According to PBEsol, SnSi$_{3}$ in No. 160 has a volume of 23.3 Å³ per atom.
According to r2SCAN, Sr2CoZnO2Se2 in P3m1 (-0.5% uniaxial strain along [11-20]) (remark: not the ground state) has a lowest optical phonon at the zone centre (negative if imaginary) of 57.75 cm⁻¹.